Task: estimate the r2SCAN+rVV10 result for wurtzite ZnO with Be on 25% of the cation sites ((0001) film at +3% biaxial strain, one quasi-random Zn36Be12O48 cell).
Answer: effective coordination number (ECN) of Zn 4.0, mean bond length around Zn 1.981 angstrom, effective coordination number (ECN) of Be 3.9, mean bond length around Be 1.705 angstrom, effective coordination number (ECN) of O 3.4 and mean bond length around O 1.866 angstrom

Q: What does r2SCAN+rVV10 give for TiO2 in the rutile structure with Zn on 1 of the Ti sites and H on 2 of the interstitial sites in 8 formula units (lowest-energy configuration found, relaxed to zero stress, space group Cm) (remark: not checked against measurements)?
A: The ECN of Zn is 5.9, the largest deviation of Zn from its ideal lattice site is 0.02 angstrom, the largest deviation of O from its ideal lattice site is 0.28 angstrom, the mean bond distance around H is 0.980 angstrom, the shortest H–X bond (X = any bonded atom) is 0.980 angstrom and the ECN of H is 1.

Q: What does r2SCAN+rVV10 give for wurtzite-structure ZnO with 8.33% of its cation sites occupied by Ca (zero stress, one Zn44Ca4O48 special quasirandom structure (SQS))?
A: The effective coordination number (ECN) of Zn is 4.0, the mean bond length around Zn is 1.971 angstrom, the effective coordination number (ECN) of Ca is 4.0, the mean bond length around Ca is 2.199 angstrom, the effective coordination number (ECN) of O is 3.9 and the mean bond length around O is 1.979 angstrom.

Task: estimate the r2SCAN+rVV10 result for wurtzite-structure ZnO with 33.3% of its cation sites occupied by Sr (zero stress, one Zn32Sr16O48 special quasirandom structure (SQS)).
Answer: effective coordination number (ECN) of Zn 3.9, mean bond length around Zn 1.989 angstrom, effective coordination number (ECN) of Sr 4.2, mean bond length around Sr 2.382 angstrom, effective coordination number (ECN) of O 3.2 and mean bond length around O 2.030 angstrom